First-principles data

AlGa3P2Sb2 (C2), Se(P), substitution level 1/8 by HSE06 (remark: doubtful) → substitution energy E_sub 0.78 eV
Rb-Mg-Bi compound RbMgBi (P4/nmm), Se(Bi), substitution level 1/8 by PBEsol → substitution energy E_sub -0.70 eV
indium gallium aluminum phosphide (InGaAl2P4) (P-4m2), Cd(Al) (site 3 of 3), substitution level 1/8 by HSE06 → substitution energy E_sub 2.29 eV
WFeLaNaO6 (P2_1), Lu(La), substitution level 1/4 by r²SCAN+rVV10 (remark: doubtful: it includes the strain energy of another functional's geometry) → substitution energy E_sub 0.40 eV
L12 Pt3Ti (Pm-3m), Ag(Ti), substitution level 1/8 by r2SCAN (remark: doubtful) → substitution energy E_sub 2.40 eV
barium gold germanide (BaAu3Ge) (C2/m), As(Ge), substitution level 1/6 by WC (remark: doubtful: it includes the strain energy of another functional's geometry) → substitution energy E_sub 0.14 eV
AuTlS2 (P4/mbm), Si substituting for Tl, 1 in 8 by PET-OMat-S (machine-learned potential) → substitution energy E_sub 2.74 eV
Sc2GeS (R-3m), As(S), substitution level 1/7 by r2SCAN (remark: doubtful) → substitution energy E_sub 1.46 eV
Ag-Cu-Bi compound AgCu4Bi (F-43m), Pt(Ag), substitution level 1/4 by r2SCAN (remark: doubtful) → substitution energy E_sub -0.27 eV
Ba4P2S (I4_1/amd), N(P), substitution level 1/8 by MS-B86bl (remark: doubtful: it includes the strain energy of another functional's geometry) → substitution energy E_sub 2.28 eV
L21 SnRu2Zr, Si(Sn), substitution level 1/8 by r2SCAN → substitution energy E_sub -0.30 eV
Hf-Au-In compound HfAuIn (F-43m), Cd(Au), substitution level 1/16 by MS0 (remark: doubtful: it includes the strain energy of another functional's geometry) → substitution energy E_sub 2.53 eV